With DD-RSH-CAM, we obtain for Au(Be) in wurtzite beryllium oxide in P63mc a nearest-neighbor Au-O distance (charge state +3) of 1.90 Å, a displacement of Au from the lattice site in charge state +3 of 0.49 Å, a nearest-neighbor Au-O distance (charge state +2) of 1.93 Å, a displacement of Au from the lattice site in charge state +2 of 0.30 Å, a nearest-neighbor Au-O distance (charge state +1) of 1.95 Å and a displacement of Au from the lattice site in charge state +1 of 0.20 Å.